Compound & Symmetry & System & Functional & Result \\
\hline
AuBeCuGeTe$_4$ & I-4 & temperature: 600, bands: hse06, carriers: electrons, doping: 19 & AMSET without the carriers' screening of phonons (r²SCAN's bands fitted to HSE06's, with spin-orbit coupling) & intrinsic electron–polar-phonon scattering rate at 600 K 12.9 per ps; n-type Seebeck coefficient S (10¹⁹ cm⁻³, 600 K, AMSET) -255 μV K⁻¹ \\
HgSb$_8$Zn$_3$ & P2$_1$ & temperature: 600, bands: hse06, carriers: electrons, doping: 19 & AMSET without the carriers' screening of phonons (r²SCAN's bands fitted to HSE06's, with spin-orbit coupling) & intrinsic electron–polar-phonon scattering rate at 600 K 20.6 per ps; n-type Seebeck coefficient S (10¹⁹ cm⁻³, 600 K, AMSET) -381 μV K⁻¹ \\
AuCdCuSiTe$_4$ & I-4 & temperature: 600, bands: hse06, carriers: electrons, doping: 19 & AMSET without the carriers' screening of phonons (r²SCAN's bands fitted to HSE06's, with spin-orbit coupling) & intrinsic electron–polar-phonon scattering rate at 600 K 33.1 per ps; n-type Seebeck coefficient S (10¹⁹ cm⁻³, 600 K, AMSET) -200 μV K⁻¹ \\
Ga$_2$PSb & I-42d & temperature: 600, bands: hse06, carriers: electrons, doping: 19 & AMSET without the carriers' screening of phonons (r²SCAN's bands fitted to HSE06's, with spin-orbit coupling) & intrinsic electron–polar-phonon scattering rate at 600 K 18.4 per ps; n-type Seebeck coefficient S (10¹⁹ cm⁻³, 600 K, AMSET) -402 μV K⁻¹ \\
AsCdSb$_3$Zn & P4$_1$ & temperature: 600, bands: hse06, carriers: electrons, doping: 19 & AMSET without the carriers' screening of phonons (r²SCAN's bands fitted to HSE06's, with spin-orbit coupling) & intrinsic electron–polar-phonon scattering rate at 600 K 24.0 per ps; n-type Seebeck coefficient S (10¹⁹ cm⁻³, 600 K, AMSET) -456 μV K⁻¹ \\
GaSbTeZn & Pmc2$_1$ & temperature: 600, bands: hse06, carriers: electrons, doping: 19 & AMSET without the carriers' screening of phonons (r²SCAN's bands fitted to HSE06's, with spin-orbit coupling) & intrinsic electron–polar-phonon scattering rate at 600 K 33.0 per ps; n-type Seebeck coefficient S (10¹⁹ cm⁻³, 600 K, AMSET) -260 μV K⁻¹ \\
AuCuSiTe$_4$Zn & I-4 & temperature: 600, bands: hse06, carriers: electrons, doping: 19 & AMSET without the carriers' screening of phonons (r²SCAN's bands fitted to HSE06's, with spin-orbit coupling) & intrinsic electron–polar-phonon scattering rate at 600 K 26.3 per ps; n-type Seebeck coefficient S (10¹⁹ cm⁻³, 600 K, AMSET) -278 μV K⁻¹ \\
arsenic trisulfide (As$_2$S$_3$) & P6$_3$ & temperature: 600, bands: hse06, carriers: electrons, doping: 21 & AMSET (r²SCAN's bands fitted to HSE06's, with spin-orbit coupling) & intrinsic electron–polar-phonon scattering rate at 600 K 128.8 per ps; Seebeck coefficient S calculated with AMSET for n-type doping of 10²¹ cm⁻³ at T = 600 K -159 μV K⁻¹ \\
stannite CdCu$_2$SiTe$_4$ & - & temperature: 600, bands: hse06, carriers: electrons, doping: 19 & AMSET without the carriers' screening of phonons (r²SCAN's bands fitted to HSE06's, with spin-orbit coupling) & intrinsic electron–polar-phonon scattering rate at 600 K 31.1 per ps; n-type Seebeck coefficient S (10¹⁹ cm⁻³, 600 K, AMSET) -275 μV K⁻¹ \\
Ge$_3$Se$_2$Te & Pnma & temperature: 600, bands: hse06, carriers: electrons, doping: 19 & AMSET without the carriers' screening of phonons (r²SCAN's bands fitted to HSE06's, with spin-orbit coupling) & intrinsic electron–polar-phonon scattering rate at 600 K 70.3 per ps; n-type Seebeck coefficient S (10¹⁹ cm⁻³, 600 K, AMSET) -342 μV K⁻¹ \\
Zn2GeAs2I2 & P-4m2 & temperature: 600, bands: hse06, carriers: electrons, doping: 19 & AMSET without the carriers' screening of phonons (r²SCAN's bands fitted to HSE06's, with spin-orbit coupling) & intrinsic electron–polar-phonon scattering rate at 600 K 127.6 per ps; n-type Seebeck coefficient S (10¹⁹ cm⁻³, 600 K, AMSET) -369 μV K⁻¹ \\
InLiSb$_4$ & Pnma & temperature: 600, bands: hse06, carriers: electrons, doping: 19 & AMSET without the carriers' screening of phonons (r²SCAN's bands fitted to HSE06's, with spin-orbit coupling) & intrinsic electron–polar-phonon scattering rate at 600 K 44.2 per ps; n-type Seebeck coefficient S (10¹⁹ cm⁻³, 600 K, AMSET) -346 μV K⁻¹ \\
GeLi$_3$Sb$_3$Te$_7$ & R3 & temperature: 600, bands: hse06, carriers: electrons, doping: 19 & AMSET without the carriers' screening of phonons (r²SCAN's bands fitted to HSE06's, with spin-orbit coupling) & intrinsic electron–polar-phonon scattering rate at 600 K 126.5 per ps; n-type Seebeck coefficient S (10¹⁹ cm⁻³, 600 K, AMSET) -425 μV K⁻¹ \\